Simulation summary

[r²SCAN] tetragonal Ti2Mn2CoRhGe2 (P-4m2): average Bader charge of Ti = 1.33 e, average Bader charge of Mn = -0.15 e, average Bader charge of Co = -0.66 e, average Bader charge of Rh = -1.10 e, average Bader charge of Ge = -0.30 e
[r2SCAN+rVV10] monoclinic La4SiSeS2 (P2/m): average volume per atom = 27.3 A^3/atom